The reaction O-Fe(C5H5)* + H2O + H2O → O-Fe(OH)* + CpH + H2O (co-reactant's ligand exchange; following O-H* + FeCp2 → O-Fe(C5H5)* + CpH; the grafted Fe is bonded to one O and one OH of the surface) on silanol-terminated SiO2(101) in the α-cristobalite structure, α_OH = 4.9 OH/nm² (single silanols only) (1.63 nm² cell) was studied in ωB97M-V//r2SCAN+rVV10 (remark: r2SCAN+rVV10 missed its lab check on barriers), where its activation barrier (from the adsorbed state) equals 1.55 eV, its transition-state energy (relative to the separated reactants) equals 0.04 eV, its reverse barrier (from the adsorbed products) equals 1.26 eV and its overall barrier (largest rise from any state to a later one, desorption included) equals 1.70 eV.
Within r2SCAN+rVV10, the reaction Si-H* + InCp → Si-In* + CpH (ligand exchange on a hydrogen-ended surface) on hydrogen-passivated Si(100)-2×1 surface with one H bonded to each dimer Si atom (1.18 nm² cell) (remark: not checked against measurements) is found to have an activation barrier (from the adsorbed state) of 1.21 eV, a transition-state energy (relative to the separated reactants) of 0.88 eV, a reverse barrier (from the adsorbed products) of 0.60 eV and an overall barrier (largest rise from any state to a later one, desorption included) of 1.21 eV.
The etch step (*N)2(*NH)SnF + HF(g) + H2O(g) → (*N)2SnF2···*NH2 + H2O(g) (HF adding across the Sn-N back bond (to *NH), with H2O as the proton's relay; Sn in place of the reacting Si atom) on (0001) face of beta-Si3N4 carrying 6.0 NH2 and 6.0 NH groups per square nanometer (1.50 nm² cell) was studied in HSE06-D3(BJ)//r2SCAN+rVV10 (remark: r2SCAN+rVV10 missed its lab check on barriers; a lower path may exist), where its activation barrier (from the adsorbed state) equals 1.24 eV.